Simulation summary

amorphous In-Zn oxide (In:Zn = 1:1), Zn atom (bonded to 4 O at 1.88 to 2.11 Å), defect-free, quenched sample 7 by LAK on r2SCAN geometries (remark: such values missed their lab check; a learned potential made the glass) => ⁶⁷Zn quadrupolar coupling constant C_Q -26.5 MHz
zinc-blende ZnSe, Al_{Zn}–Li_{Zn} complex, charge 0, Cs symmetry, local vibrational mode: the highest of 6, mainly a stretch of Se-Li by r²SCAN => fraction of the mode's kinetic energy localized on the defect's Li atom 0.93, fraction of the mode's kinetic energy on a Se atom 2.47 Å from the defect's Li atom 0.04, angular deviation from ⟨111⟩ of the motion of the lithium atom in the defect 18 deg